First-principles data

* Fe5B2 (space group No. 15): PBEsol density 7.728 g/cm³, mean distance to the nearest neighbour 2.038 Å, lattice constant a 11.29 Å, lattice constant b 4.402 Å, lattice constant c 5.246 Å, β of the conventional cell 97.26 °
* YPt2NiGa4 (space group No. 166): HSE06 volume 16.4 Å³ per atom
* RuPt4Ni3 (space group No. 139): r2SCAN elastic constant C13 173.9 GPa, elastic constant C33 317.7 GPa, elastic constant C44 128.4 GPa, largest spin moment on one atom 1.190 μB, Poisson's ratio (Hill average) 0.307, longitudinal speed of sound in a polycrystal 4.652 km/s
* V2Ir3Zn (space group P4/mmm), at 4.5 GPa: PBEsol+SOC density of states within about 0.2 eV of the Fermi level 0.915 states/eV per atom
* Hg7S3Te4 (space group No. 160): r2SCAN energy of formation -0.15 eV per atom
* Lu2Pt (space group No. 62): vdW-DF2 (remark: doubtful: it includes the strain energy of another functional's geometry) energy of formation -1.00 eV per atom
* Sr3TiFe2O9 (space group No. 123), uniaxial [110] strain of +1.6%: rSCAN density of states within about 0.4 eV of the Fermi level 0.114 states/eV per atom, spin polarisation near the Fermi level 27.08 %, largest spin moment on one atom 3.414 μB
* Y3Se4 (space group R-3m): rVV10 energy of formation -1.79 eV per atom